Simulation summary

Task: estimate the r2SCAN+U result for the (0001) surface of Fe2ScF9 (space group P-3m1) (ending in half a plane of F over Fe, from the bulk band edges).
Answer: ionisation energy 11.31 eV

Q: What does DFT-HSE06 give for Sc3MoO6 (10-11) (space group No. 148) (outermost layer a half-occupied layer of Mo, subsurface O, from the bulk band edges)?
A: The ionisation energy is 4.70 eV.